First-principles data

1. AuSn4Sb3 (Pmn21), neutral Sn-on-Au antisite, 32-atom cell, from the pure elements: hybrid DFT (HSE06) (remark: doubtful: it includes the strain energy of another functional's geometry) formation energy 1.5 eV
2. Pd13Cu3 (Amm2), neutral Pd-on-Cu antisite (next to 2 Cu and 10 Pd), 32-atom cell, Pd-rich: SOGGA (remark: doubtful: it includes the strain energy of another functional's geometry) formation energy 0.0 eV